## CdMg3SeTe3 in Pmm2, In substituting for Mg (next to 1 Se and 3 Te), 1 in 12
PBEsol results
unit-cell edge length a: 4.497 Å
length of lattice vector b: 9.047 Å
c lattice constant: 6.344 Å
⟨d_NN⟩ (dopant site, 4-fold coordination): 2.883 Å
ΔV/V (per-atom volumes): 1.443 %

## InGaTe2 in P63mc, atomically thin sheet, 3 layers
SevenNet-0+D3(BJ) (machine-learned potential) results
energy of cleavage: 0.32 J/m2

## cubic zirconium nitride, (001)-oriented surface, 18.2 Å film
PBE results
work function φ: 2.23 eV
lab value: ZrN (Fm-3m): work function 3.9 eV

## ZrTi4N5 in I4/m
PBE results
unit-cell edge length a: 6.841 Å
c lattice constant: 4.347 Å
ρ_calc: 5.759 g/cm3
nearest-neighbor distance averaged over all atoms: 2.104 Å
shortest interatomic contact: 2.086 Å

## HfNbC2 in Pmmn, (010)-oriented surface, 9.1 Å film
LDA results
remark: doubtful: it includes the strain energy of another functional's geometry
specific surface energy: 1.89 J/m2

## Ti7NbN8 in C2/m, neutral V_Ti (site 2 of 4), 32-atom cell, from the pure elements
optB88-vdW results
remark: doubtful: it includes the strain energy of another functional's geometry
E_form: 3.35 eV

## Na2PtO2 in Immm
HSE06@PBE results
calculated E_gap: 3.12 eV

## MgPt2Al in P21, (001)-oriented surface, 5.0 Å film
r2SCAN results
specific surface energy: 1.31 J/m2

## In4Ga2PAs5 in P3m1
PBEsol results
unit-cell edge length a: 4.179 Å
c lattice constant: 20.55 Å

## Tl6Al4Ga2S3Se9 in Cm
PBE+D4 results
remark: doubtful: it includes the strain energy of another functional's geometry
ΔE_f: -0.36 eV per atom

## GeSSe, atomically thin sheet
PW91 results
remark: doubtful
CBM depth below vacuum: 5.98 eV

## SnSiO4 in C2221, P substituting for O (site 1 of 2), 12.5% P
PBE results
net spin magnetisation per cell: 1 Bohr magnetons
largest atomic spin magnetic moment: 0.931 Bohr magnetons

## indium monotelluride, atomically thin sheet
PBEsol results
IP: 5.31 eV

## PtPdSi2 in Pmc21, (010)-oriented surface, 18.0 Å film
PBEsol results
work function φ: 4.84 eV

## AlGaP2 in P-4m2, Mg_Ga (site 1 of 2), 1 in 6
PBE results
unit-cell edge length a: 3.888 Å
c lattice constant: 16.80 Å
⟨d_NN⟩ (dopant site, 4-fold coordination): 2.511 Å
ΔV/V (per-atom volumes): 1.468 %

## SiHfO4 in P4/nbm, (100) surface, 7.5 Å film
PBEsol results
IP: 7.54 eV